Simulation summary

formula	space group	case	functional	remark	result	measured
Ag₃CuScMg	R3m, #160	-	r2SCAN	-	electronic DOS in a window of about ±0.4 eV centered on the Fermi energy 0.495 states/eV per atom; highest zone-center phonon frequency of the computed cell 266.2 cm^-1; ΔE_mix vs. F4̄3m MgScCu₄ and F4̄3m MgScAg₄ 28.75 meV atom⁻¹	-
MnMg₃O₄	Pm3̄m, #221	-	SevenNet-l3i5 (machine-learned potential)	-	average volume per atom 10 A^3/atom	-
PtNb₂	I4/mcm, #140	-	HSE06	-	bulk modulus B0 233 GPa	-
Cd₆Ni₃RhCo₂	Immm, #71	same cell size and shape as Co₂RhNi₃Zn₆	r2SCAN	without LO-TO splitting	highest optical phonon frequency at Γ 352 cm^-1	-
rocksalt gallium nitride	-	-	r2SCAN	-	calculated minimum direct energy gap 3.336 eV	GaN (hexagonal, P63mc): band gap = 3.36 eV (300 K)
VMoIrAu	Pmmm	-	PET-OMat-S (machine-learned potential)	-	average volume per atom 15 A^3/atom	-
ordered Cd₀.₂₅Hg₀.₇₅S	P4̄3m, #215	-	LDA	-	calculated energy band gap 0.0 eV	-
CuYOSe	P4/nmm, #129	-	PET-OMat-S (machine-learned potential)	-	min. optical phonon freq. at Γ (imag. as negative) 54.16 cm^-1	-
Nb₃TaCN₃	P4mm, #99	-	PBEsol	-	bulk modulus B0 330 GPa	-
PtAgIrNb	Pmmm, #47	-	HSE06	-	electronic DOS in a window of about ±0.2 eV centered on the Fermi energy 0.767 states/eV per atom; average Fermi velocity 3.735 10⁵ m/s	-
GaLaLi₂O₄	I4̄2m, #121	-	r2SCAN	-	average electron effective mass 0.56 m_0	-
Pt5AlGe	P4/mmm	-	PBEsol	-	bulk modulus B0 227 GPa	-